Calculated properties

HfNb2TiO8 (Cmm2) was studied in PW91, where its net magnetization equals 0.11 μ_B/atom.

CoPdPtZn (Pmm2) was studied in SevenNet-l3i5 (machine-learned potential), where its K$_{0}$ equals 138 GPa.

Within MACE-MPA-0 (machine-learned potential), BaO$_{2}$STi (P4/mmm) is found to have a heat of formation of -2.49 eV atom⁻¹.

MoN$_{2}$W (P3m1) was studied in PET-OMAD-S (machine-learned potential), where its elastic stiffness c44 equals 213.3 GPa, its VRH Poisson's ratio equals 0.276, its polycrystalline longitudinal sound velocity equals 6.880 km s⁻¹, its speed of sound (shear waves, polycrystal) equals 3.827 km s⁻¹ and its elastic-constant Debye temperature T$_{D}$ equals 590.4 K.

Within LDA, BGa$_{2}$N$_{4}$Sc (Pm) is found to have a directionally averaged hole effective mass (harmonic mean) of 0.465 mₑ.

An atomically thin sheet of AlHO$_{2}$ (+1.2% uniaxial strain in its plane, at right angles to a shortest lattice vector) was studied in GGA-PBE, where its IP equals 5.75 eV.

InGaScAlO6 (R3) (-1.5% uniaxial strain along [0001]) was studied in GGA-PBE, where its average volume per atom equals 10.9 Å^3/atom.

Within revPBE, Ni (Fm-3m) is found to have a K$_{0}$ of 182 GPa. In experiments on it, the bulk modulus is 186 GPa (300 K).

GeHfO4 (Cmmm) was studied in PW91 (remark: doubtful: it includes the strain energy of another functional's geometry), where its heat of formation equals -2.51 eV atom⁻¹.

Sc2InN3 (P-3m1) was studied in GGA-PBEsol, where its CBM effective mass equals 0.34 mₑ.

GaIn$_{3}$Se$_{2}$Te$_{2}$ (F222) was studied in mBJ, where its computed direct band gap equals 0.392 eV.

CoFe (Cm) (+0.8% uniaxial strain along [100]) was studied in GGA-PBEsol, where its longest Fe bond length in the first coordination shell equals 2.435 Å and its avg. transverse strain ε$_{T}$ equals -0.280 %.